First-principles data

compound	space group	system	functional	remark	result
Ga2PN	P4/mmm	+1.2% biaxial strain in the (001) plane	rev-vdW-DF2	-	density of states within about 0.2 eV of the Fermi level 0.477 states/eV per atom; mean Fermi velocity 5.116 10⁵ m/s; energy relative to the unstrained cell 2.991 meV/atom; mean in-plane stress, positive in tension 2.823 GPa
ordered Ga0.5Al0.5P	P-4m2, tetragonal	-1.6% biaxial strain in the (110) plane	r2SCAN	-	volume 20 Å³ per atom
MgCdPd3Si	R3m	-	revTPSS	-	calculated band gap 0.0 eV
Hf4AgC2S	P-6m2, hexagonal	-	PBEsol	-	formation energy -1.0 eV per atom
BeMg3Se4	I-42m, tetragonal	-	LAK	-	electron effective mass 0.30 electron masses
In2AlAs3	C2221, orthorhombic	-	r2SCAN	-	hole mass (harmonic mean over directions) 0.162 m_e
ZrGeS3Te	P3m1, trigonal	on the lattice of ZrSnS3Te	r²SCAN+rVV10	-	lowest optical phonon at the zone centre (negative if imaginary) 21.08 cm⁻¹
PbGe3O8	R-3	-	MACE-MPA-0 (machine-learned potential)	-	elastic Debye temperature 545.7 K
ordered Fe3Al0.5Ga0.5Si2	I4/mmm, tetragonal	+3% uniaxial strain along [001]	HSE06	without LO-TO splitting	highest zone-center phonon 461 cm⁻¹
Ni2CuGa4	I4/mmm, tetragonal	-	r²SCAN+rVV10	-	volume 13 Å³ per atom
Ta5Mo	C2/m, monoclinic	-	r2SCAN	-	density of states within about 0.2 eV of the Fermi level 0.990 states/eV per atom
Au4CuSi	Cmmm, orthorhombic	-	rev-vdW-DF2	-	density of states within about 0.2 eV of the Fermi level 0.311 states/eV per atom
La2Al2S	R-3m, rhombohedral	-	PBEsol	-	bulk modulus 72 GPa
germanium monosulfide (GeS)	Cmcm, orthorhombic	-	rVV10	-	lowest optical phonon at the zone centre (negative if imaginary) 46.46 cm⁻¹
ordered Ba0.5Ca0.5Mo2O4	Amm2, orthorhombic	+1.2% uniaxial strain along [001]	HSE06	-	calculated band gap 0.0 eV
W2NbSi6	Fmmm, orthorhombic	-	r2SCAN	-	density 8.421 g/cm³; mean distance to the nearest neighbour 2.620 Å; lattice constant a 4.569 Å; lattice constant b 7.920 Å; lattice constant c 13.71 Å; mean distance from the Nb site to its 10 nearest neighbours 2.642 Å